1. MgZnF4 in Pnc2: r2SCAN effective mass of holes in the c direction 1.3 mₑ, hole effective mass along the b axis 3.8 mₑ
2. U-Co-Zn compound UCo2Zn20 in Fd-3m, No. 227: r2SCAN nearest-neighbour bond length d(Co–Zn) 2.46 Å, nearest-neighbour Zn–Zn distance 2.60 Å, nearest-neighbour bond length d(U–Zn) 3.01 Å
3. Ca3Sn2N2 (calcium tin nitride) in P2_1/m, No. 11: r2SCAN free-carrier plasma frequency 3.10 eV, root-mean-square Fermi velocity 6.93 ×10⁵ m/s, electrical resistivity times electron MFP 38.2 ×10⁻¹⁶ Ω m², minimum plasma frequency 0.43 eV, maximum Drude plasma frequency 5.29 eV, best-axis ρλ 13.2 ×10⁻¹⁶ Ω m²
4. Zr2GeSiTe2 in P-4m2: r²SCAN+rVV10 mean net atomic charge of Zr from Bader analysis 1.60 e, mean net atomic charge of Ge from Bader analysis -0.73 e, mean net atomic charge of Si from Bader analysis -0.58 e, mean net atomic charge of Te from Bader analysis -0.94 e
5. SrB12Cl12 in P31c: r2SCAN average volume per atom 21.0 Å³ per atom
6. Y-Fe compound Y5Fe2 in C2/c, No. 15: r2SCAN mean net atomic charge of Y from Bader analysis 1.04 e, mean net atomic charge of Fe from Bader analysis -2.60 e
7. Sr-Ca-Mg compound Sr3Ca12Mg in P4/mmm, No. 123: r2SCAN rigidity modulus 7.6 GPa, Young's modulus (Y) 19.7 GPa, Poisson's ratio σ 0.30, calculated density 1.82 g cm⁻³, hydrostatic bulk modulus 16.8 GPa, elastic anisotropy (universal index) 4.4
8. Fe2Pd6Ge (iron palladium germanide) in Fmmm, No. 69: r2SCAN electronic density of states at the Fermi level N(EF) 0.46 per eV per atom